## RuPt4 [#166]
rMS-RPBEl results
DOS near EF (about ±0.2 eV): 1.336 states/eV per atom

## TaZrC2 [#59], on the lattice of TaNbC2
HSE06 results
DOS near EF (about ±0.2 eV): 0.210 states/eV per atom

## Ti4N5 [#87]
AM05 results
DOS near EF (about ±0.2 eV): 0.231 states/eV per atom

## AuCu2AsTe4 [I-42m], on the lattice of AgCu2AsTe4
HSE06 results
DOS near EF (about ±0.2 eV): 0.072 states/eV per atom

## Rb3ZnF6 [P-1], on the lattice of K3ZnF6
HSE06 results
remark: doubtful: this method may have relaxed the cell to another structure than the given one
DOS near EF (about ±0.2 eV): 0.527 states/eV per atom

## Sc2Si3Ge [#166], on the lattice of Sc2Al3Ge
AM05 results
remark: doubtful
DOS near EF (about ±0.2 eV): 0.910 states/eV per atom

## NbVMn2 [#225]
PBEsol results
DOS near EF (about ±0.2 eV): 0.387 states/eV per atom
Hill-averaged shear modulus GH: 108.0 GPa
Young's modulus E in the Hill approximation: 283.0 GPa
elastic stiffness c11: 485.1 GPa
elastic stiffness c12: 130.4 GPa
elastic stiffness c44: 76.59 GPa

## MgSc3Ir2 [#123]
AM05 results
DOS near EF (about ±0.2 eV): 0.468 states/eV per atom

## NbSiAs [#129], -1% biaxial strain in the (110) plane
PBEsol results
DOS near EF (about ±0.2 eV): 0.193 states/eV per atom
ħω_p (directional average): 2.284 eV
directionally averaged resistivity–mean free path product: 41.80 10⁻¹⁶ Ω m²
energy relative to the unstrained structure: 4.188 meV/atom
average of the two in-plane principal stresses (tension taken as positive): -4.341 GPa

## VIrCo [#194], +1.5% biaxial strain in the (0001) plane
r²SCAN results
DOS near EF (about ±0.2 eV): 0.655 states/eV per atom
energy relative to the unstrained structure: 10.85 meV/atom
average of the two in-plane principal stresses (tension taken as positive): 9.209 GPa

## GeSi7 [#146]
LDA results
DOS near EF (about ±0.2 eV): 0.142 states/eV per atom

## Lu2RhNi3 [#166]
PBEsol results
DOS near EF (about ±0.2 eV): 0.926 states/eV per atom
Hill-averaged shear modulus GH: 59.54 GPa
Young's modulus E in the Hill approximation: 158.5 GPa
elastic stiffness c11: 241.3 GPa
elastic stiffness c12: 122.4 GPa
elastic stiffness c13: 108.1 GPa

## HfNiBi [#216], +3% biaxial strain in the (110) plane
sX-LDA results
DOS near EF (about ±0.2 eV): 0.470 states/eV per atom
average Fermi velocity: 5.964 10⁵ m/s

## CaAuZn2Si [#107], -3.6% uniaxial strain along [100], other dimensions held
PBEsol results
DOS near EF (about ±0.2 eV): 0.324 states/eV per atom
energy relative to the unstrained structure: 10.68 meV/atom
stress along the uniaxial loading direction (positive for tension): -5.125 GPa

## Ti2GeO [R3m]
LDA+U results
DOS near EF (about ±0.2 eV): 0.589 states/eV per atom
average Fermi velocity: 2.794 10⁵ m/s

## AuIn5 [P4/mmm]
MS-B86bl results
DOS near EF (about ±0.2 eV): 0.405 states/eV per atom